Cd3Te2Se (Cc) / r²SCAN+rVV10 / root-mean-square displacement of selenium atoms along a at 298 K: 0.131 Å / root-mean-square displacement of selenium atoms along b at 298 K: 0.130 Å / u_rms of Se along c at 298 K: 0.130 Å
FeRuIr2 (Pmmm) / r²SCAN+SOC / magnetic anisotropy energy density: 3.19 MJ/m³ / magneto-crystalline anisotropy energy E_MCA: 1.1 meV per magnetic atom